{"compound": "unpassivated silicon (100) in the p(2×2) tilted-dimer structure", "system": "O atom (in CO; bonded to C) of reacted Mo(CO)6 (split into C5MoO5 (on Si) and CO (on Si)), at a coverage of 0.85/nm²", "method": "r2SCAN ΔSCF on r2SCAN+rVV10 geometries", "remark": "not checked against measurements; other products may be lower", "initial-state part of the O 1s shift (relative to O bonded to C in gaseous hexacarbonylmolybdenum) [eV]": 1.30}
{"compound": "Si0.5Ge0.5(100) passivated with OH on the Si end and H on the Ge end of every dimer, switching sides from one dimer to the next in the row", "system": "O atom (bonded to Mo; one of 2 alike) of intact adsorbed MoO2Cl2, at a coverage of 0.82/nm²", "method": "r2SCAN ΔSCF on r2SCAN+rVV10 geometries", "remark": "not checked against measurements; one random arrangement of the alloy; at best metastable, as a reacted form is lower", "initial-state term of ΔEB(O 1s) relative to O attached to Mo in MoO2Cl2 gas [eV]": -0.55}
{"compound": "clean Rh(111) surface", "system": "O atom (bonded to C and Si, and to Rh of the surface; one of 3 alike) of intact adsorbed Si(OEt)4, at a coverage of 1.01/nm²", "method": "r2SCAN ΔSCF on r2SCAN+rVV10 geometries", "remark": "not checked against measurements", "initial-state part of the O 1s shift (relative to O bonded to C and Si in gaseous Si(OEt)4, after adding the adsorbate-free surface's work function) [eV]": 2.76}
{"compound": "alpha-quartz SiO2", "space_group": "#154", "system": "complex formed by a C-for-O substitution and a B-for-Si substitution, charge +1, atom: O with 1 C at 1.28 Å and 1 Si at 1.76 Å, 1.3 Å from the defect", "method": "r2SCAN ΔSCF", "remark": "such values missed their lab check", "initial-state O 1s binding-energy shift with respect to the pristine crystal [eV]": 3.92}
{"compound": "SiO2/Si(001) stack (structure 3)", "system": "O atom (bonded to 2 Si at 1.61 to 1.64 Å with an angle of 166°; 1.6 Å from the defect's centre; 0.3 Å into the amorphous SiO2 from the interface) at a Si dangling bond (backed by two Si and one O) (charge 0; spin moment 1 μB; 0.8 Å into the Si from the interface) in a stack", "method": "PBEsol ΔSCF on HSE06 geometries", "remark": "atoms' shifts narrowly missed their lab check; one small model of the interface", "initial-state contribution to the O 1s core-level shift relative to the mean line position inside defect-free amorphous SiO2 [eV]": 0.13, "O 1s CLS, screening part (ref. mean line inside defect-free a-SiO2) [eV]": -1.16}
{"compound": "InGaZnO4 (amorphous, bare surface)", "system": "O atom (in HO2; bonded to H and O, and to Zn of the surface) of reacted H2O2 (split into HO2 (on Zn) and H (on O)), at a coverage of 0.86/nm²", "method": "r2SCAN ΔSCF on r2SCAN+rVV10 geometries", "remark": "its lab check passed, but had no case like this; one small patch, and a learned potential made the glass; other products may be lower", "initial-state contribution to the substrate-referenced oxygen 1s binding-energy shift [eV]": 2.76}
{"compound": "clean (0001) surface of β-Si3N4", "system": "O atom (bonded to O, and to Si of the surface) of intact adsorbed O2, at a coverage of 0.67/nm²", "method": "r2SCAN ΔSCF on r2SCAN+rVV10 geometries", "remark": "not checked against measurements; the surface is metastable, as it has a lower form; at best metastable, as a reacted form is lower", "O 1s binding-energy shift excluding final-state relaxation, relative to O coordinated to 2 H in gaseous H2O [eV]": 1.47}
{"compound": "clean α-Al2O3(0001) surface", "system": "surface O atom (bonded to 2 Al, and to Mo of the adsorbate; 0.4 Å above the adsorbate-free surface's top heavy atom) beside reacted MoF6 (split into F4Mo (on Al and O) and 2 × F (on Al)), at a coverage of 0.73/nm²", "method": "r2SCAN ΔSCF on r2SCAN+rVV10 geometries", "remark": "its lab check passed, but had no case like this; other products may be lower", "initial-state contribution to the substrate-referenced oxygen 1s binding-energy shift [eV]": 2.70}
{"compound": "HfO2/SiO2 on Si0.75Ge0.25(001) strained to Si", "system": "O atom (bonded to 2 Si at 1.65 to 1.66 Å with an angle of 148°; 1.7 Å from the defect's centre; 0.1 Å into the Si0.75Ge0.25 from the Si0.75Ge0.25/SiO2 interface at the channel's upper face) at a Si dangling bond (backed by one Ge, one O and one Si) (charge 0; spin moment 1 μB; 0.6 Å into the Si0.75Ge0.25 from the Si0.75Ge0.25/SiO2 interface at the channel's upper face) in a stack", "method": "PBEsol ΔSCF on HSE06 geometries", "remark": "atoms' shifts narrowly missed their lab check; one small model of the interface; the alloy is an ordered stand-in", "O 1s chemical shift due to initial-state effects, relative to the same atom in the defect-free system [eV]": 0.00, "contribution of final-state screening to the oxygen 1s XPS shift compared with the same atom without the defect [eV]": -0.15}
{"compound": "β-Ga2O3", "space_group": "#12", "system": "Au-for-Ga substitution, charge +2, on the Ga site with 6 O at 1.94 to 2.07 Å, atom: O with 2 Ga at 1.89 to 2.01 Å and 1 Au at 2.00 Å, 2.0 Å from the defect", "method": "r2SCAN ΔSCF", "remark": "such values missed their lab check", "initial-state O 1s binding-energy shift with respect to the corresponding site in the pristine crystal [eV]": 2.07}